- beta-Ga2O3 (C2/m), Se on O's site, on the O site with 3 Ga neighbours at a mean 1.91 Å, net spin 1 μB at charge +3 and 0 μB at charge +2: r2SCAN meta-GGA (remark: one charge is never the lowest (negative U); the host also self-traps holes; from an extrapolated curve; such barriers missed their lab check, and real ones can be far lower) Marcus barrier for valence-band hole capture by the +2 charge state 0.22 eV
- wurtzite AlN (P6<sub>3</sub>mc, No. 186), Na-for-Al substitution (Na<sub>Al</sub>), N↑ − N↓ equivalent to 2 μB at q = 0 and 1 μB at q = -1, higher-lying local minimum at q = -1: HISS (remark: such barriers missed their lab check, and real ones can be far lower) Marcus barrier for valence-band hole capture by the -1 charge state 0.26 eV
- baddeleyite-type HfO<sub>2</sub>, vacancy–vacancy complex (V<sub>O</sub>–V<sub>O</sub>), on O bonded to 3 Hf at 2.08 Å on average and O bonded to 3 Hf at 2.08 Å on average, magnetization 1 μB per cell at charge +3 and 0 μB per cell at charge +2: r2SCAN meta-GGA (remark: the pair isn't bound at some charges; such barriers missed their lab check, and real ones can be far lower) Marcus barrier for electron capture in charge state +3 0.36 eV
- diamond cubic Si, Bi–C complex (Bi<sub>Si</sub>–C<sub>i</sub>), N↑ − N↓ equivalent to 0 μB at q = +1 and 1 μB at q = 0, higher-lying local minimum at q = 0: DD-r2SCAN (remark: other motions may carry the capture; such barriers missed their lab check, and real ones can be far lower) Marcus barrier for electron capture in charge state +1 0.39 eV
- zinc-blende GaAs, O–H complex (O<sub>As</sub>–H<sub>i</sub>), N↑ − N↓ equivalent to 0 μB at q = +2 and 1 μB at q = +1: HISS (remark: one charge is never the lowest (negative U); other motions may carry the capture; one vibration describes it poorly; such barriers missed their lab check, and real ones can be far lower) Marcus barrier for electron capture in charge state +2 0.06 eV
- rutile GeO<sub>2</sub>, Cu-for-Ge substitution (Cu<sub>Ge</sub>), N↑ − N↓ equivalent to 2 μB at q = -1 and 1 μB at q = -2: HISS (remark: such barriers missed their lab check, and real ones can be far lower) Marcus barrier for electron capture in charge state -1 0.45 eV, classical hole-capture energy barrier from the crossing of the configuration-coordinate curves, initial charge -2 0.99 eV, Marcus barrier for valence-band hole capture by the -2 charge state 0.84 eV
- beta-Si3N4 (P63/m), C on Si's site next to a vacancy of N, on the N site with 3 Si neighbours at a mean 1.73 Å, net spin 0 μB at charge +1 and 1 μB at charge 0: DD-r2SCAN (remark: other motions may carry the capture; such barriers missed their lab check, and real ones can be far lower) Marcus barrier for electron capture in charge state +1 1.20 eV
- ordered Hf<sub>0.5</sub>Zr<sub>0.5</sub>O<sub>2</sub> (Pc, No. 7), Rh-for-Hf substitution (Rh<sub>Hf</sub>), N↑ − N↓ equivalent to 0 μB at q = -1 and 1 μB at q = -2: DD-r2SCAN (remark: a lower electronic state was found; such barriers missed their lab check, and real ones can be far lower) Marcus barrier for electron capture in charge state -1 0.17 eV